First-principles data

r2SCAN+rVV10 predicts that perovskite SrZrO3 with 1 Zr replaced by Ta and 1 O by N in a supercell of 8 formula units (most stable arrangement identified, P1 cell fully relaxed at 0 GPa) (remark: not checked against measurements) has a share of Sr in the conduction band edge of 0.06.